We ran DFT-HSE06 on YPd6Sb in P4/mmm and found that its heat of formation is -0.8 eV per atom.
When SrCu2Sn2 in C2/m (+2% uniaxial strain along [001], other dimensions held) is calculated with DFT-PBEsol, the calculated E_g is 0.0 eV.